Relaxed structures from a DFT study of Ru(hfac)2(CO)2 adsorbed on Ru(0001) precovered with 3.8 NH per nm²

They can include metastable forms and reference structures, such as a clean host or a free molecule. Learned potentials proposed many of the starting structures, and made any amorphous part.

A slab (C12F12H8N6O6Ru101), relaxed in rev-vdW-DF2 with the first 50 atoms held:
145
Lattice="13.5531 0 0 -6.7765 11.7373 0 0 0 27.5" pbc="T T F"
Ru 0 1.565 6
Ru 2.711 1.565 6
Ru 5.421 1.565 6
Ru 8.132 1.565 6
Ru 10.842 1.565 6
Ru -1.355 3.912 6
Ru 1.355 3.912 6
Ru 4.066 3.912 6
Ru 6.777 3.912 6
Ru 9.487 3.912 6
Ru -2.711 6.26 6
Ru 0 6.26 6
Ru 2.711 6.26 6
Ru 5.421 6.26 6
Ru 8.132 6.26 6
Ru -4.066 8.607 6
Ru -1.355 8.607 6
Ru 1.355 8.607 6
Ru 4.066 8.607 6
Ru 6.776 8.607 6
Ru -5.421 10.955 6
Ru -2.711 10.955 6
Ru 0 10.955 6
Ru 2.711 10.955 6
Ru 5.421 10.955 6
Ru 1.355 0.782 8.138
Ru 4.066 0.782 8.138
Ru 6.777 0.782 8.138
Ru 9.487 0.782 8.138
Ru 12.198 0.782 8.138
Ru 0 3.13 8.138
Ru 2.711 3.13 8.138
Ru 5.421 3.13 8.138
Ru 8.132 3.13 8.138
Ru 10.843 3.13 8.138
Ru -1.355 5.477 8.138
Ru 1.355 5.477 8.138
Ru 4.066 5.477 8.138
Ru 6.777 5.477 8.138
Ru 9.487 5.477 8.138
Ru -2.711 7.825 8.138
Ru 0 7.825 8.138
Ru 2.711 7.825 8.138
Ru 5.421 7.825 8.138
Ru 8.132 7.825 8.138
Ru -4.066 10.172 8.138
Ru -1.355 10.172 8.138
Ru 1.355 10.172 8.138
Ru 4.066 10.172 8.138
Ru 6.777 10.172 8.138
Ru 1.361 3.934 10.249
Ru 2.71 6.261 10.243
Ru 0.006 10.966 10.244
Ru -0.005 1.539 10.269
Ru 2.709 1.549 10.272
Ru 5.433 1.563 10.261
Ru 8.114 1.552 10.287
Ru 10.851 1.563 10.268
Ru -1.36 3.901 10.262
Ru 4.081 3.906 10.305
Ru 6.78 3.914 10.296
Ru 9.495 3.92 10.273
Ru -0.006 6.24 10.252
Ru -2.715 6.259 10.289
Ru 5.424 6.258 10.287
Ru 8.139 6.268 10.263
Ru -4.058 8.594 10.265
Ru -1.362 8.608 10.264
Ru 1.374 8.594 10.301
Ru 4.064 8.614 10.257
Ru 6.801 8.595 10.308
Ru -5.409 10.954 10.257
Ru -2.712 10.962 10.295
Ru 2.72 10.956 10.256
Ru 5.419 10.956 10.277
Ru 9.491 0.774 12.322
Ru 0.078 3.145 12.289
Ru 2.683 3.148 12.317
Ru 8.161 3.096 12.317
Ru -0.023 7.819 12.331
Ru 6.789 10.191 12.316
Ru 1.361 0.808 12.422
Ru 3.982 0.751 12.404
Ru 10.85 3.125 12.358
Ru 5.436 3.222 12.42
Ru -1.401 5.427 12.422
Ru 4.136 5.42 12.418
Ru 6.709 5.441 12.422
Ru 9.529 5.415 12.398
Ru 1.359 5.468 12.419
Ru 5.472 7.846 12.392
Ru -2.663 7.859 12.387
Ru -1.336 10.145 12.374
Ru 1.357 10.165 12.354
Ru 4.064 10.188 12.374
Ru -4.051 10.254 12.409
Ru 12.164 0.739 12.47
Ru 6.806 0.773 12.466
Ru 8.097 7.817 12.493
Ru 2.739 7.865 12.475
N 5.36 1.621 13.591
N 8.125 6.14 13.638
N 2.752 6.204 13.636
N -4.021 8.678 13.63
N 4.165 8.686 13.671
N 0.033 10.87 13.666
C -0.076 5.995 13.872
O 0.766 2.946 14.287
C 0.798 1.547 14.42
O 11.436 2.875 14.399
O -0.032 7.158 14.389
C 13.031 0.897 14.527
C 11.731 1.522 14.504
H 5.309 1.609 14.616
H 8.168 6.102 14.663
H 2.729 6.209 14.663
H -3.962 8.67 14.656
H 4.17 8.69 14.698
H 0.014 10.832 14.692
F 9.399 0.945 14.777
H 6.275 11.656 15.015
Ru -0.723 4.334 15.085
C 10.659 0.85 15.361
F 2.988 1.731 15.38
C 1.775 1.136 15.522
F 4.104 11.269 15.566
F -4.811 11.53 15.563
C -2.061 5.446 15.671
O 0.832 5.293 16.088
O -2.923 6.117 16.066
F 10.516 1.426 16.565
F 1.344 1.489 16.77
O -0.892 3.115 16.773
F 3.295 5.995 16.908
C 1.098 5.167 17.324
F 1.82 7.398 17.702
C 2.237 6.113 17.754
C -0.424 3.36 17.921
C 0.509 4.34 18.277
F 12.645 1.137 18.644
C -0.984 2.428 19.016
F 2.681 5.868 19.001
F 11.267 2.726 19.238
H 0.845 4.4 19.307
F -0.326 2.563 20.19

A slab (C12F12H8N6O6Ru101), relaxed in rev-vdW-DF2 with the first 50 atoms held:
145
Lattice="13.5531 0 0 -6.7765 11.7373 0 0 0 27.5" pbc="T T F"
Ru 0 1.565 6
Ru 2.711 1.565 6
Ru 5.421 1.565 6
Ru 8.132 1.565 6
Ru 10.842 1.565 6
Ru -1.355 3.912 6
Ru 1.355 3.912 6
Ru 4.066 3.912 6
Ru 6.777 3.912 6
Ru 9.487 3.912 6
Ru -2.711 6.26 6
Ru 0 6.26 6
Ru 2.711 6.26 6
Ru 5.421 6.26 6
Ru 8.132 6.26 6
Ru -4.066 8.607 6
Ru -1.355 8.607 6
Ru 1.355 8.607 6
Ru 4.066 8.607 6
Ru 6.776 8.607 6
Ru -5.421 10.955 6
Ru -2.711 10.955 6
Ru 0 10.955 6
Ru 2.711 10.955 6
Ru 5.421 10.955 6
Ru 1.355 0.782 8.138
Ru 4.066 0.782 8.138
Ru 6.777 0.782 8.138
Ru 9.487 0.782 8.138
Ru 12.198 0.782 8.138
Ru 0 3.13 8.138
Ru 2.711 3.13 8.138
Ru 5.421 3.13 8.138
Ru 8.132 3.13 8.138
Ru 10.843 3.13 8.138
Ru -1.355 5.477 8.138
Ru 1.355 5.477 8.138
Ru 4.066 5.477 8.138
Ru 6.777 5.477 8.138
Ru 9.487 5.477 8.138
Ru -2.711 7.825 8.138
Ru 0 7.825 8.138
Ru 2.711 7.825 8.138
Ru 5.421 7.825 8.138
Ru 8.132 7.825 8.138
Ru -4.066 10.172 8.138
Ru -1.355 10.172 8.138
Ru 1.355 10.172 8.138
Ru 4.066 10.172 8.138
Ru 6.777 10.172 8.138
Ru 5.419 1.561 10.249
Ru 5.436 10.951 10.242
Ru 0.004 1.562 10.267
Ru 2.727 1.553 10.28
Ru 8.124 1.555 10.279
Ru 10.838 1.579 10.253
Ru -1.348 3.917 10.284
Ru 1.342 3.926 10.296
Ru 4.085 3.917 10.295
Ru 6.768 3.911 10.306
Ru 9.508 3.917 10.273
Ru -2.712 6.247 10.271
Ru 0.002 6.261 10.261
Ru 2.702 6.263 10.263
Ru 5.429 6.257 10.285
Ru 8.14 6.264 10.262
Ru -4.082 8.612 10.257
Ru -1.339 8.595 10.283
Ru 1.36 8.598 10.258
Ru 4.052 8.599 10.292
Ru 6.805 8.609 10.294
Ru -5.405 10.953 10.265
Ru -2.727 10.975 10.284
Ru 0.014 10.964 10.285
Ru 2.703 10.951 10.268
Ru 9.433 0.741 12.314
Ru 12.136 0.732 12.264
Ru 2.702 3.145 12.311
Ru 8.135 3.122 12.343
Ru 5.423 7.859 12.323
Ru -1.347 10.16 12.309
Ru 4.086 10.155 12.309
Ru 4.012 0.73 12.405
Ru 6.834 0.735 12.401
Ru -0.011 3.079 12.367
Ru 5.428 3.214 12.409
Ru 4.146 5.449 12.399
Ru 6.702 5.436 12.412
Ru 9.555 5.45 12.391
Ru -1.424 5.476 12.402
Ru -2.679 7.838 12.371
Ru -4.031 10.214 12.401
Ru 6.73 10.223 12.394
Ru 1.355 10.253 12.405
Ru 1.399 0.816 12.47
Ru 10.87 3.09 12.502
Ru 1.351 5.433 12.466
Ru -0.067 7.827 12.493
Ru 2.752 7.844 12.473
Ru 8.124 7.848 12.474
N 5.426 1.566 13.566
N 8.11 6.174 13.607
N 1.342 8.715 13.648
N -0.087 6.175 13.675
N 2.808 6.195 13.658
N -3.986 8.665 13.651
C 9.835 2.962 14.1
O 11.934 0.144 14.253
O -0.014 2.53 14.436
C 6.326 11.1 14.414
C 0.797 0.127 14.544
C 0.974 1.56 14.508
H 5.429 1.56 14.594
O 8.757 3.235 14.608
H 8.152 6.115 14.633
H -0.112 6.17 14.702
H 2.81 6.192 14.685
H -3.953 8.644 14.677
H 1.34 8.732 14.675
F 2.718 3.21 14.792
H -5.16 11.318 15.014
Ru 11.557 2.032 15.149
F 5.095 9.157 15.119
C 2.121 2.094 15.36
C 6.106 10.01 15.466
F 3.11 1.2 15.577
F 7.228 9.258 15.642
O -2.101 3.936 15.931
C 10.071 1.311 15.971
O 9.207 0.781 16.526
F 1.704 2.525 16.573
F 5.764 10.486 16.687
O 12.651 1.396 16.782
F -2.937 6.26 16.847
F -0.756 6.416 16.828
C -1.679 4.241 17.088
C -1.815 5.747 17.383
C -0.751 2.089 17.833
C -1.094 3.425 18.06
F 0.864 0.475 18.534
F -1.813 6.022 18.701
C -0.109 1.287 18.985
H -0.849 3.862 19.023
F 12.497 0.519 19.575
F 0.422 2.089 19.935

A slab (C12F12H8N6O6Ru101), relaxed in rev-vdW-DF2 with the first 50 atoms held:
145
Lattice="13.5531 0 0 -6.7765 11.7373 0 0 0 27.5" pbc="T T F"
Ru 0 1.565 6
Ru 2.711 1.565 6
Ru 5.421 1.565 6
Ru 8.132 1.565 6
Ru 10.842 1.565 6
Ru -1.355 3.912 6
Ru 1.355 3.912 6
Ru 4.066 3.912 6
Ru 6.777 3.912 6
Ru 9.487 3.912 6
Ru -2.711 6.26 6
Ru 0 6.26 6
Ru 2.711 6.26 6
Ru 5.421 6.26 6
Ru 8.132 6.26 6
Ru -4.066 8.607 6
Ru -1.355 8.607 6
Ru 1.355 8.607 6
Ru 4.066 8.607 6
Ru 6.776 8.607 6
Ru -5.421 10.955 6
Ru -2.711 10.955 6
Ru 0 10.955 6
Ru 2.711 10.955 6
Ru 5.421 10.955 6
Ru 1.355 0.782 8.138
Ru 4.066 0.782 8.138
Ru 6.777 0.782 8.138
Ru 9.487 0.782 8.138
Ru 12.198 0.782 8.138
Ru 0 3.13 8.138
Ru 2.711 3.13 8.138
Ru 5.421 3.13 8.138
Ru 8.132 3.13 8.138
Ru 10.843 3.13 8.138
Ru -1.355 5.477 8.138
Ru 1.355 5.477 8.138
Ru 4.066 5.477 8.138
Ru 6.777 5.477 8.138
Ru 9.487 5.477 8.138
Ru -2.711 7.825 8.138
Ru 0 7.825 8.138
Ru 2.711 7.825 8.138
Ru 5.421 7.825 8.138
Ru 8.132 7.825 8.138
Ru -4.066 10.172 8.138
Ru -1.355 10.172 8.138
Ru 1.355 10.172 8.138
Ru 4.066 10.172 8.138
Ru 6.777 10.172 8.138
Ru 9.488 3.912 10.233
Ru 0.007 10.952 10.245
Ru 5.426 1.549 10.28
Ru 0.003 1.573 10.252
Ru 2.705 1.556 10.258
Ru 8.126 1.569 10.284
Ru 10.853 1.577 10.279
Ru -1.362 3.899 10.268
Ru 1.361 3.915 10.278
Ru 4.069 3.917 10.273
Ru 6.795 3.922 10.278
Ru -2.708 6.279 10.299
Ru 0.019 6.267 10.256
Ru 2.731 6.27 10.272
Ru 5.418 6.26 10.27
Ru 8.127 6.26 10.271
Ru -4.074 8.601 10.252
Ru -1.354 8.61 10.254
Ru 1.342 8.601 10.274
Ru 4.076 8.605 10.269
Ru 6.763 8.592 10.289
Ru -2.693 10.942 10.291
Ru 2.708 10.947 10.258
Ru -5.429 10.969 10.3
Ru 5.426 10.961 10.271
Ru 9.532 0.763 12.309
Ru 5.494 3.098 12.316
Ru -1.339 5.456 12.328
Ru 6.771 5.523 12.325
Ru 2.712 7.889 12.333
Ru 4.06 10.227 12.312
Ru 6.748 10.172 12.328
Ru 4.057 0.765 12.378
Ru 12.135 0.767 12.394
Ru 6.788 0.853 12.406
Ru 2.732 3.127 12.358
Ru 8.079 3.088 12.398
Ru 10.846 3.13 12.378
Ru -0.043 3.155 12.379
Ru 1.404 5.454 12.411
Ru 9.483 5.489 12.37
Ru 8.114 7.802 12.379
Ru -4.09 10.195 12.386
Ru 1.41 10.169 12.38
Ru 1.387 0.742 12.502
Ru 4.095 5.362 12.463
Ru -2.769 7.821 12.47
Ru 0.027 7.801 12.462
Ru 5.411 7.859 12.545
Ru -1.337 10.209 12.481
N -0.081 1.57 13.625
N 9.462 3.904 13.607
N 0.109 11.038 13.642
N 2.799 1.608 13.679
N -1.356 8.58 13.663
N -4.193 8.654 13.674
C 0.239 6.274 13.906
O -0.841 5.775 14.377
O 3.02 7.989 14.416
O 3.577 5.223 14.482
C 4.882 5.628 14.508
C 4.39 8.139 14.513
H 9.455 3.896 14.634
C 5.298 7.029 14.603
H -0.099 1.638 14.65
H 2.805 1.662 14.705
H -1.342 8.529 14.69
H -4.183 8.673 14.701
H 0.139 11.015 14.668
F 5.48 3.349 15.003
F 4.055 10.459 15.012
H 6.239 7.205 15.132
Ru 1.938 6.274 15.172
F 7.038 4.888 15.254
C 5.702 4.65 15.351
C 4.737 9.34 15.387
F 6.061 9.641 15.376
C 1.22 4.721 15.837
O 0.597 7.591 16.058
O 0.849 3.701 16.25
F 5.385 4.746 16.659
F 4.401 9.13 16.688
O 3.181 6.509 16.852
F -0.09 10.272 16.932
F -1.585 8.686 17.077
C 0.717 8.06 17.234
C -0.383 9.091 17.549
C 2.847 7.067 17.935
C 1.691 7.813 18.2
F 5.131 7.042 18.629
F -0.515 9.34 18.863
C 3.873 6.859 19.068
H 1.581 8.272 19.178
F 3.773 5.59 19.534
F 3.668 7.697 20.11

A slab (C12F12H8N6O6Ru101), relaxed in rev-vdW-DF2 with the first 50 atoms held:
145
Lattice="13.5531 0 0 -6.7765 11.7373 0 0 0 27.5" pbc="T T F"
Ru 0 1.565 6
Ru 2.711 1.565 6
Ru 5.421 1.565 6
Ru 8.132 1.565 6
Ru 10.842 1.565 6
Ru -1.355 3.912 6
Ru 1.355 3.912 6
Ru 4.066 3.912 6
Ru 6.777 3.912 6
Ru 9.487 3.912 6
Ru -2.711 6.26 6
Ru 0 6.26 6
Ru 2.711 6.26 6
Ru 5.421 6.26 6
Ru 8.132 6.26 6
Ru -4.066 8.607 6
Ru -1.355 8.607 6
Ru 1.355 8.607 6
Ru 4.066 8.607 6
Ru 6.776 8.607 6
Ru -5.421 10.955 6
Ru -2.711 10.955 6
Ru 0 10.955 6
Ru 2.711 10.955 6
Ru 5.421 10.955 6
Ru 1.355 0.782 8.138
Ru 4.066 0.782 8.138
Ru 6.777 0.782 8.138
Ru 9.487 0.782 8.138
Ru 12.198 0.782 8.138
Ru 0 3.13 8.138
Ru 2.711 3.13 8.138
Ru 5.421 3.13 8.138
Ru 8.132 3.13 8.138
Ru 10.843 3.13 8.138
Ru -1.355 5.477 8.138
Ru 1.355 5.477 8.138
Ru 4.066 5.477 8.138
Ru 6.777 5.477 8.138
Ru 9.487 5.477 8.138
Ru -2.711 7.825 8.138
Ru 0 7.825 8.138
Ru 2.711 7.825 8.138
Ru 5.421 7.825 8.138
Ru 8.132 7.825 8.138
Ru -4.066 10.172 8.138
Ru -1.355 10.172 8.138
Ru 1.355 10.172 8.138
Ru 4.066 10.172 8.138
Ru 6.777 10.172 8.138
Ru 10.842 1.583 10.249
Ru 5.43 10.946 10.244
Ru 0.007 10.964 10.247
Ru 8.115 1.547 10.297
Ru 0.005 1.56 10.267
Ru 2.721 1.559 10.274
Ru 5.429 1.561 10.256
Ru -1.348 3.917 10.281
Ru 1.341 3.934 10.302
Ru 4.082 3.922 10.294
Ru 6.773 3.916 10.297
Ru 9.508 3.918 10.274
Ru -2.711 6.247 10.283
Ru 0.003 6.248 10.255
Ru 2.702 6.251 10.254
Ru 5.422 6.256 10.293
Ru 8.139 6.268 10.261
Ru -4.078 8.613 10.251
Ru -1.352 8.609 10.262
Ru 1.36 8.604 10.293
Ru 4.061 8.603 10.277
Ru 6.805 8.612 10.293
Ru 2.704 10.948 10.27
Ru -5.407 10.956 10.267
Ru -2.716 10.968 10.284
Ru 12.137 0.728 12.265
Ru 9.476 0.77 12.308
Ru 2.7 3.147 12.312
Ru 8.128 3.107 12.344
Ru 5.44 7.864 12.324
Ru 4.041 10.133 12.318
Ru 3.997 0.75 12.403
Ru -0.013 3.079 12.367
Ru 5.425 3.213 12.402
Ru 6.702 5.439 12.411
Ru -1.438 5.47 12.408
Ru 4.149 5.452 12.405
Ru 9.548 5.454 12.392
Ru -0.048 7.821 12.379
Ru -2.682 7.861 12.375
Ru 2.735 7.905 12.408
Ru -1.336 10.134 12.38
Ru 1.411 10.12 12.406
Ru -4.027 10.222 12.402
Ru 6.728 10.229 12.397
Ru 1.397 0.82 12.475
Ru 6.795 0.782 12.464
Ru 10.864 3.092 12.504
Ru 1.35 5.459 12.461
Ru 8.121 7.848 12.474
N 5.358 1.63 13.607
N -0.088 6.249 13.639
N 8.105 6.178 13.61
N 2.801 6.288 13.612
N 0.046 10.875 13.645
N -4.002 8.67 13.651
C 9.827 2.974 14.103
O 11.933 0.137 14.256
O -0.032 2.53 14.438
C 6.329 11.099 14.417
C 0.794 0.134 14.548
C 0.962 1.568 14.515
H 5.325 1.621 14.634
O 8.752 3.243 14.617
H 8.142 6.119 14.637
H 2.819 6.333 14.638
H -0.126 6.281 14.664
H -3.971 8.649 14.677
H 0.04 10.854 14.671
F 2.709 3.217 14.798
H -5.159 11.33 15.017
Ru 11.54 2.018 15.146
F 5.128 9.134 15.121
C 2.102 2.111 15.371
C 6.119 10.006 15.469
F 3.086 1.214 15.609
F 7.255 9.276 15.653
C 10.047 1.282 15.94
O -2.128 3.92 15.937
O 9.171 0.738 16.465
F 1.673 2.555 16.575
F 5.763 10.48 16.688
O 12.633 1.386 16.782
F -0.819 6.411 16.81
F -2.997 6.227 16.873
C -1.708 4.226 17.094
C -1.856 5.731 17.388
C -0.769 2.078 17.834
C -1.118 3.412 18.065
F 0.853 0.466 18.523
F -1.832 6.01 18.705
C -0.117 1.278 18.981
H -0.872 3.849 19.028
F 12.495 0.509 19.581
F 0.421 2.082 19.926

A slab (C12F12H8N6O6Ru101), relaxed in rev-vdW-DF2 with the first 50 atoms held:
145
Lattice="13.5531 0 0 -6.7765 11.7373 0 0 0 27.5" pbc="T T F"
Ru 0 1.565 6
Ru 2.711 1.565 6
Ru 5.421 1.565 6
Ru 8.132 1.565 6
Ru 10.842 1.565 6
Ru -1.355 3.912 6
Ru 1.355 3.912 6
Ru 4.066 3.912 6
Ru 6.777 3.912 6
Ru 9.487 3.912 6
Ru -2.711 6.26 6
Ru 0 6.26 6
Ru 2.711 6.26 6
Ru 5.421 6.26 6
Ru 8.132 6.26 6
Ru -4.066 8.607 6
Ru -1.355 8.607 6
Ru 1.355 8.607 6
Ru 4.066 8.607 6
Ru 6.776 8.607 6
Ru -5.421 10.955 6
Ru -2.711 10.955 6
Ru 0 10.955 6
Ru 2.711 10.955 6
Ru 5.421 10.955 6
Ru 1.355 0.782 8.138
Ru 4.066 0.782 8.138
Ru 6.777 0.782 8.138
Ru 9.487 0.782 8.138
Ru 12.198 0.782 8.138
Ru 0 3.13 8.138
Ru 2.711 3.13 8.138
Ru 5.421 3.13 8.138
Ru 8.132 3.13 8.138
Ru 10.843 3.13 8.138
Ru -1.355 5.477 8.138
Ru 1.355 5.477 8.138
Ru 4.066 5.477 8.138
Ru 6.777 5.477 8.138
Ru 9.487 5.477 8.138
Ru -2.711 7.825 8.138
Ru 0 7.825 8.138
Ru 2.711 7.825 8.138
Ru 5.421 7.825 8.138
Ru 8.132 7.825 8.138
Ru -4.066 10.172 8.138
Ru -1.355 10.172 8.138
Ru 1.355 10.172 8.138
Ru 4.066 10.172 8.138
Ru 6.777 10.172 8.138
Ru 2.713 1.562 10.248
Ru 0 6.262 10.246
Ru -0.001 10.954 10.226
Ru 5.423 10.958 10.231
Ru 0 1.542 10.294
Ru 5.425 1.543 10.292
Ru 8.12 1.554 10.28
Ru 10.861 1.56 10.283
Ru -1.36 3.926 10.27
Ru 1.368 3.921 10.293
Ru 4.058 3.917 10.282
Ru 6.786 3.936 10.282
Ru 9.494 3.919 10.269
Ru -2.71 6.244 10.296
Ru 2.711 6.242 10.295
Ru 8.129 6.245 10.252
Ru 5.432 6.251 10.261
Ru -4.074 8.601 10.263
Ru -1.334 8.621 10.291
Ru 1.343 8.62 10.289
Ru 4.077 8.624 10.282
Ru 6.78 8.61 10.3
Ru 2.711 10.949 10.303
Ru -5.434 10.952 10.279
Ru -2.692 10.96 10.287
Ru 9.492 0.832 12.324
Ru -0.049 3.095 12.326
Ru 5.486 3.114 12.329
Ru 8.124 3.077 12.335
Ru 10.853 3.132 12.346
Ru -2.698 7.886 12.325
Ru 2.714 7.89 12.33
Ru -4.062 10.112 12.334
Ru 1.353 0.774 12.393
Ru 4.074 0.784 12.389
Ru 6.772 0.884 12.42
Ru 12.207 0.871 12.424
Ru 2.711 3.213 12.415
Ru -1.426 5.43 12.414
Ru 1.425 5.434 12.423
Ru 3.991 5.435 12.419
Ru 9.56 5.439 12.412
Ru 0.001 7.825 12.391
Ru 5.394 7.833 12.382
Ru 8.162 7.922 12.417
Ru -1.422 10.142 12.418
Ru 1.43 10.125 12.422
Ru 3.994 10.122 12.423
Ru 6.846 10.141 12.415
Ru 6.777 5.446 12.479
N 2.71 1.606 13.613
N -0.005 6.219 13.597
N 5.329 6.263 13.64
N 8.228 6.3 13.612
N 0.008 10.974 13.569
N 5.413 10.962 13.573
H 2.723 1.612 14.639
H -0.025 6.211 14.623
H 8.242 6.34 14.638
H 0.013 10.996 14.595
H 5.422 10.962 14.599
H 5.302 6.304 14.665
O -2.316 7.369 15.68
O 4.39 0.063 15.933
F 6.105 8.311 15.928
C -2.626 8.192 16.422
C -2.677 10.885 16.57
F 5.973 10.32 16.781
C 6.185 9.023 17.085
O -5.077 9.485 17.112
C 7.575 8.817 17.715
Ru -3.113 9.465 17.708
F 5.182 8.613 17.886
O -1.214 9.434 18.486
C 7.688 7.922 18.784
F 1.372 10.305 18.974
O -3.489 8.019 19.147
H 6.778 7.461 19.157
O -3.779 10.743 19.201
C 8.893 7.594 19.409
C -0.907 10.027 19.57
C 0.572 9.795 19.939
F 0.83 8.476 20.04
C -3.042 11.115 20.169
F 9.653 5.527 20.293
C -1.696 10.824 20.404
F 2.51 1.371 20.566
C 8.882 6.597 20.583
F 7.641 6.148 20.872
F 0.912 10.377 21.108
C 2.971 0.258 21.177
H -1.234 11.238 21.294
F 9.381 7.184 21.693
F -4.866 11.319 21.67
F 3.739 0.644 22.218

A slab (C12F12H8N6O6Ru101), relaxed in rev-vdW-DF2 with the first 50 atoms held:
145
Lattice="13.5531 0 0 -6.7765 11.7373 0 0 0 27.5" pbc="T T F"
Ru 0 1.565 6
Ru 2.711 1.565 6
Ru 5.421 1.565 6
Ru 8.132 1.565 6
Ru 10.842 1.565 6
Ru -1.355 3.912 6
Ru 1.355 3.912 6
Ru 4.066 3.912 6
Ru 6.777 3.912 6
Ru 9.487 3.912 6
Ru -2.711 6.26 6
Ru 0 6.26 6
Ru 2.711 6.26 6
Ru 5.421 6.26 6
Ru 8.132 6.26 6
Ru -4.066 8.607 6
Ru -1.355 8.607 6
Ru 1.355 8.607 6
Ru 4.066 8.607 6
Ru 6.776 8.607 6
Ru -5.421 10.955 6
Ru -2.711 10.955 6
Ru 0 10.955 6
Ru 2.711 10.955 6
Ru 5.421 10.955 6
Ru 1.355 0.782 8.138
Ru 4.066 0.782 8.138
Ru 6.777 0.782 8.138
Ru 9.487 0.782 8.138
Ru 12.198 0.782 8.138
Ru 0 3.13 8.138
Ru 2.711 3.13 8.138
Ru 5.421 3.13 8.138
Ru 8.132 3.13 8.138
Ru 10.843 3.13 8.138
Ru -1.355 5.477 8.138
Ru 1.355 5.477 8.138
Ru 4.066 5.477 8.138
Ru 6.777 5.477 8.138
Ru 9.487 5.477 8.138
Ru -2.711 7.825 8.138
Ru 0 7.825 8.138
Ru 2.711 7.825 8.138
Ru 5.421 7.825 8.138
Ru 8.132 7.825 8.138
Ru -4.066 10.172 8.138
Ru -1.355 10.172 8.138
Ru 1.355 10.172 8.138
Ru 4.066 10.172 8.138
Ru 6.777 10.172 8.138
Ru 5.428 1.557 10.244
Ru 1.35 8.604 10.239
Ru -0.015 1.568 10.291
Ru 2.717 1.554 10.282
Ru 8.12 1.575 10.279
Ru 10.855 1.554 10.265
Ru -1.341 3.915 10.286
Ru 1.359 3.914 10.27
Ru 4.063 3.913 10.26
Ru 6.796 3.913 10.26
Ru 9.491 3.924 10.259
Ru -2.728 6.258 10.269
Ru 0.018 6.254 10.265
Ru 2.709 6.267 10.278
Ru 5.426 6.253 10.255
Ru 8.135 6.257 10.26
Ru -4.061 8.621 10.283
Ru -1.346 8.603 10.297
Ru 4.064 8.614 10.263
Ru 6.759 8.607 10.301
Ru 2.724 10.944 10.306
Ru -5.423 10.958 10.291
Ru -2.702 10.953 10.257
Ru -0.006 10.952 10.26
Ru 5.419 10.968 10.251
Ru 1.368 0.815 12.323
Ru 9.48 0.783 12.321
Ru 2.73 3.123 12.318
Ru 5.437 3.113 12.342
Ru 10.858 3.107 12.314
Ru -1.404 5.521 12.309
Ru -2.742 7.817 12.323
Ru 8.153 7.88 12.332
Ru 12.204 0.846 12.397
Ru 0.01 3.132 12.384
Ru 8.228 3.135 12.393
Ru 4.05 5.419 12.371
Ru 6.772 5.468 12.351
Ru 9.409 5.53 12.393
Ru -0.009 7.74 12.412
Ru 2.676 7.858 12.37
Ru -4.158 10.128 12.414
Ru 1.347 10.152 12.362
Ru 6.846 10.154 12.416
Ru 4.026 0.801 12.46
Ru 6.817 0.81 12.473
Ru 1.442 5.454 12.473
Ru 5.413 7.798 12.479
Ru -1.337 10.13 12.461
Ru 4.046 10.178 12.477
N 5.417 6.147 13.644
N -2.812 10.893 13.633
N 5.489 11.031 13.627
N 5.404 1.653 13.663
N 3.985 8.592 13.691
N 0.093 10.928 13.67
O 10.529 3.29 14.325
C 9.124 3.482 14.388
O -1.432 6.01 14.369
C -0.306 6.857 14.428
O 0.113 3.733 14.501
C 1.132 4.681 14.513
H 7.691 5.132 14.534
C 0.968 6.118 14.53
C 8.771 4.928 14.583
H 5.416 1.663 14.69
H 5.378 6.118 14.67
H 3.982 8.572 14.719
H -2.814 10.877 14.66
H 0.113 10.931 14.697
H 5.518 11.034 14.654
F 2.797 2.968 14.841
H 1.794 6.675 14.978
F 8.843 1.254 15.259
F -1.567 8.71 15.303
C 2.279 4.138 15.359
F 7.585 7.293 15.44
C 8.569 2.572 15.483
F 3.316 4.998 15.5
C -0.477 7.929 15.504
F 7.22 2.7 15.613
Ru -1.574 4.275 15.625
F 0.615 8.745 15.569
C 9.364 5.657 15.651
C 8.646 6.91 16.201
O 10.385 5.381 16.344
F -4.073 7.96 16.292
C 11.887 2.647 16.518
F 1.873 3.809 16.606
F 9.079 2.849 16.72
F -0.626 7.418 16.758
O 11.903 1.61 17.023
C -0.606 4.848 17.101
F 8.169 6.644 17.439
O -0.147 5.081 18.134
